Q: What does GW (G0W0 from LDA) give for rock-salt BaO in Fm-3m?
A: The theoretical minimum vertical band gap is 3.441 eV.
Measurements on it find a smallest direct gap of 3.98 eV (NaCl type, single crystal, 2 K, direct gap at X point).

Q: What does GFN1-xTB (tight binding) give for GeSi11 in P3m1?
A: The electron effective mass is 0.37 m_0.

Q: What does GGA-PBEsol give for HfGe2Si3N8 in Cm (+1.6% uniaxial strain along [001])?
A: The average volume per atom is 9.8 A^3/atom.

Q: What does r²SCAN give for CaGaLi in P-6m2 (-0.8% biaxial strain in the (0001) plane)?
A: The electronic DOS in a window of about ±0.2 eV centered on the Fermi energy is 0.768 states/eV per atom, the total energy per atom referenced to zero strain is 0.867 meV/atom and the average in-plane stress (tensile positive) is -0.699 GPa.

Q: What does GGA-PBE give for Bi2NaP2Sc in Pm?
A: The heat of formation is -0.36 eV per atom.

Q: What does GGA-PBEsol give for C2VW in Pmm2 (+3% biaxial strain in the (001) plane)?
A: The a is 2.843 Å, the unit-cell edge length b is 2.940 Å, the unit-cell parameter c is 4.828 Å, the crystallographic density Dx is 10.65 g cm⁻³, the mean nearest-neighbor separation is 2.160 Å and the shortest C–neighbor distance in the first coordination shell is 2.154 Å.

Task: estimate the GGA-PBEsol result for HfSi in Cmmm (on the lattice of TiSi) (remark: without LO-TO splitting).
Answer: highest Γ-point phonon frequency 410 cm^-1

Task: estimate the GGA-PBEsol result for a sheet of indium monoselenide.
Answer: directionally averaged hole effective mass (harmonic mean) 0.645 m_0

Task: estimate the GGA-PBE result for MgZn2O3 in Cmc21 (+3% biaxial strain in the (001) plane, other dimensions held) (remark: doubtful).
Answer: directionally averaged hole effective mass (harmonic mean) 0.750 m_0

Q: What does LDA give for Cs2F4Hg in I4/mmm (-3% biaxial strain in the (001) plane) (remark: without LO-TO splitting)?
A: The highest Γ-point phonon frequency is 454 cm^-1.

Q: What does GGA-PBEsol give for Al3GaIn2P6 in P-4m2 (-3% biaxial strain in the (110) plane) (remark: doubtful)?
A: The electron effective mass is 0.34 m_0.

Task: estimate the PW91 result for TiSiTaC3 in C2221 (remark: doubtful: it includes the strain energy of another functional's geometry).
Answer: configurational energy (Imm2 ordering taken as zero) 20.11 meV/atom

Task: estimate the GGA-PBEsol result for HfMoO5 in Pm (+1.5% biaxial strain in the (001) plane).
Answer: average volume per atom 13.7 A^3/atom

Q: What does PBE+U give for FeKTe2 in C2/c (+3% biaxial strain in the (010) plane) (remark: doubtful: it includes the strain energy of another functional's geometry)?
A: The total energy per atom referenced to zero strain is -10.70 meV/atom.

Q: What does PET-OMat-S+D3(BJ) (machine-learned potential) give for Heusler Fe2SnTi in Fm-3m (+1.12% shear strain between [001] and [110])?
A: The total energy per atom referenced to zero strain is 0.618 meV/atom and the shear component of the stress tensor is 1.340 GPa.

Q: What does GGA-PBEsol give for ZrTiSi2 in P21/m?
A: The electronic DOS in a window of about ±0.2 eV centered on the Fermi energy is 0.309 states/eV per atom.